DFT results

## Y4Ag2InGa (R-3m), (11-20) surface, 7.7 Å film
DFT (LDA) results
remark: doubtful: it includes the strain energy of another functional's geometry
surface energy γ: 1.21 J/m^2

## PtAgBi2O6 (R3), nitrogen replacing oxygen (4-fold site), 1 of 18 replaced
SevenNet-l3i5 (machine-learned potential) results
substitutional energy: 3.27 eV

## RbHgBr3 (C2/m), (110) surface, 8.3 Å film
SevenNet-0 (machine-learned potential) results
surface energy γ: 0.05 J/m^2

## CrAl4 (I4/m), (110) surface, d_slab = 9.1 Å
r2SCAN+SOC results
density of electronic states g(E) within roughly 0.2 eV on either side of the Fermi level: 0.440 states/eV per atom
maximum atom-resolved spin moment: 2.466 μB
maximum absolute local orbital moment: 0.005 μB

## MgZnHfO4 (Cm)
DD-PBE0 results
theoretical band gap Eg: 5.75 eV

## TiMo2Al8 (Cm), magnesium replacing titanium, 1 of 5 replaced
r2SCAN+SOC results
remark: doubtful: it includes the strain energy of another functional's geometry
substitutional energy: 1.63 eV

## KNaZnO2 (C2/c)
HSE12 results
theoretical smallest direct gap: 3.854 eV

## Y2Rh2Zn (Immm)
r2SCAN+D3(BJ) results
mean atomic volume: 19.5 Å3/atom

## Co3Ni2 (R-3m)
DFT-PBEsol results
C13: 125.0 GPa
C33: 459.2 GPa
C44: 101.2 GPa
maximum atom-resolved spin moment: 1.669 μB
Poisson's ratio νH in the Hill approximation: 0.286
longitudinal wave velocity of the polycrystalline aggregate: 6.477 km s⁻¹

## Mg5BeS3Te3 (Cm)
DFT-HSE06 results
median of the optical transition energies: 6.489 eV

## manganese aluminum (Pm-3m), zinc replacing manganese, 1 of 16 replaced
DFT-r2SCAN results
substitutional energy: 0.61 eV

## NbW2Mo3 (Cmmm), neutral tungsten-on-molybdenum antisite defect (next to 4 Mo and 4 W), supercell size: 36 atoms
r2SCAN+rVV10 results
density of electronic states g(E) within roughly 0.4 eV on either side of the Fermi level: 0.437 states/eV per atom

## Cu2CrSe4, gallium replacing copper in a sheet, 1 of 8 replaced
DFT-HSE06 results
theoretical largest Eg near the Fermi energy: 0.714 eV
theoretical HOMO-LUMO gap: 0.714 eV
net spin magnetisation per cell: 2 μB
maximum atom-resolved spin moment: 2.071 μB

## γ-trititanium pentaoxide, cadmium replacing titanium (site 1 of 2), 1 of 12 replaced
DFT-r2SCAN results
density of electronic states g(E) within roughly 0.4 eV on either side of the Fermi level: 0.608 states/eV per atom

## Ti4Al5 (I4/mmm)
HISS results
density of electronic states g(E) within roughly 0.2 eV on either side of the Fermi level: 0.528 states/eV per atom

## KBOC (R3m), neutral vacant oxygen site (site 1 of 3), supercell size: 60 atoms
DSH results
theoretical largest Eg near the Fermi energy: 6.977 eV
theoretical HOMO-LUMO gap: 6.977 eV

## NbNi2Si2 (I4/mmm), Al substituting for Ni, 1 in 10
DFT-r2SCAN results
density of electronic states g(E) within roughly 0.4 eV on either side of the Fermi level: 0.397 states/eV per atom

## ErCuGe (P63mc)
DFT-PBEsol results
E_f: -0.70 eV atom⁻¹

## Ca3Zr3Te3SO17 (P1)
DFT-PBEsol results
theoretical largest Eg near the Fermi energy: 1.703 eV
theoretical HOMO-LUMO gap: 1.703 eV

## K2VBr6 (C2/m), (110) surface, d_slab = 11.7 Å
WC results
remark: doubtful: it includes the strain energy of another functional's geometry
surface energy γ: 0.05 J/m^2

## Sr2RhAuN (P4/mmm)
SCAN results
theoretical band gap Eg: 0.00 eV

## ordered Al0.75In0.25O (Amm2)
SG4 results
directionally averaged hole effective mass (harmonic mean): 0.947 m₀
highest Γ-point phonon frequency of the simulation cell: 700.7 cm⁻¹

## cadmium(II) telluride (Pnma), (001) surface, d_slab = 11.5 Å
TPSS results
conduction band minimum below the vacuum level: 3.96 eV
experiment: CdTe (cubic, F-43m): electron affinity = 4.28 eV

## HfPd2Cu (P4/mmm), neutral vacant copper site, supercell size: 32 atoms
DFT-r2SCAN results
mean outward relaxation of the nearest neighbours around the defect: 0.002 Å
maximum host-atom displacement: 0.068 Å